According to rev-vdW-DF2 on r2SCAN+rVV10 geometries, the reaction Si-O + HCl → Si-Cl + H-O of one molecule with one Si-O bond in densified amorphous SiO2 (at one 1.65 Å bond picked for a low transition state, with the attacked Si bonded to 4 O, and the leaving O to 2 Si at an angle of 116° to the bond) (remark: barely checked against measurements; the glass is a bond-switching model; probably about 0.2 eV too low, to judge by coupled cluster on molecules) has a transition-state energy (relative to the free gas and the empty glass) of 0.84 eV and an activation barrier (from the molecule's lowest state beside the bond) of 1.18 eV.
According to PBE0-D3(BJ) on r2SCAN+rVV10 geometries, the reaction Si-H + NH3 → Si-NH2 + H2 of one molecule with one Si-H bond in amorphous Si₅₂N₅₆H₁₆ (a model of Si-rich SiN:H at 13 at.% H concentration) (at one 1.49 Å bond picked for a low product, with the attacked Si bonded to 1 H, 2 N and 1 Si, and the leaving H to 1 Si) (remark: barely checked against measurements; the glass is a bond-switching model; probably about 0.2 eV too low, to judge by coupled cluster on molecules) has a transition-state energy (relative to the free gas and the empty glass) of 0.68 eV and an activation barrier (from the molecule's lowest state beside the bond) of 1.19 eV.